[r2SCAN meta-GGA] InAlW2O8 in P-3m1: energy of formation = -2.3 eV per atom
[DFT (PBEsol)] CoPdAs in P4/nmm: energy of formation = -0.4 eV per atom
[DFT-LDA] Ir5Ru7 in P3m1 (remark: doubtful: it includes the strain energy of another functional's geometry): energy of formation = 0.0 eV per atom
[r2SCAN meta-GGA] BaAlO3 in Pm-3m: energy of formation = -2.8 eV per atom
[PET-OMat-S (machine-learned potential)] Co2Mg3 in P-3m1: energy of formation = 0.2 eV per atom
[DFT-LDA] Ba2Pd4Sn3Bi in P-4m2: energy of formation = -0.7 eV per atom
[DFT-LDA] LaCuS3 in R-3c: energy of formation = -1.2 eV per atom
[DFT (PBEsol)] CoNi3Ge2 in P3m1: energy of formation = -0.3 eV per atom
[HSE06 hybrid DFT] CdSiCl6 in R-3: energy of formation = -1.0 eV per atom
[MS0] CrRh2Sn in I4/mmm (remark: doubtful: it includes the strain energy of another functional's geometry): energy of formation = -0.5 eV per atom
[DFT (PBEsol)] RuCo2Ni2Si10 in R3m: energy of formation = -0.5 eV per atom
[MACE-MPA-0 (machine-learned potential)] Na4Li4HfSnO8 in P-1: energy of formation = -2.2 eV per atom
[r2SCAN meta-GGA] Hf2NbGe2 in P4/mbm: energy of formation = -0.7 eV per atom
[PBEsol+D3] In2BiAs in P-4m2: energy of formation = 0.0 eV per atom
[LAK] Au4TeSeS6 in P1 (remark: doubtful: it includes the strain energy of another functional's geometry): energy of formation = 0.0 eV per atom
[PET-OMat-S (machine-learned potential)] Mg2CdHgTe4 in I-4: energy of formation = -0.6 eV per atom